First-principles data

r²SCAN run on aluminium nitride (AlN) (F-43m) (remark: signs depend on the cell's orientation) finished: electro-optic coefficient r41 = 0.78 pm/V
r²SCAN run on AlCuSSe (I212121) (remark: signs depend on the cell's orientation) finished: electro-optic coefficient r41 = 0.40 pm/V, electro-optic coefficient r52 = 0.39 pm/V, electro-optic coefficient r63 = 0.33 pm/V
r²SCAN run on ordered MgSe0.5S0.5 (P-4m2) (remark: signs depend on the cell's orientation) finished: electro-optic coefficient r51 = 0.09 pm/V, electro-optic coefficient r13 = 0.08 pm/V
r²SCAN run on 14H-carborundum (remark: signs depend on the cell's orientation) finished: electro-optic coefficient r33 = -0.34 pm/V, electro-optic coefficient r13 = 0.30 pm/V, electro-optic coefficient r51 = 0.29 pm/V
r²SCAN run on AlBCu2Se4 (I-4) (remark: signs depend on the cell's orientation) finished: electro-optic coefficient r63 = 0.01 pm/V
r²SCAN run on lithium aluminum diselenide (LiAlSe2) (Pna21) (remark: signs depend on the cell's orientation) finished: electro-optic coefficient r42 = 0.42 pm/V, electro-optic coefficient r23 = 0.41 pm/V, electro-optic coefficient r51 = 0.40 pm/V, electro-optic coefficient r13 = 0.36 pm/V, electro-optic coefficient r33 = -0.23 pm/V
r2SCAN and r2SCAN+U run on Na2NiO2 (Cmc21) (remark: signs depend on the cell's orientation) finished: electro-optic coefficient r33 = -0.67 pm/V, electro-optic coefficient r42 = -0.18 pm/V
r2SCAN and r2SCAN+rVV10 run on AuBiSSe (R3m) (remark: signs depend on the cell's orientation) finished: electro-optic coefficient r51 = 0.11 pm/V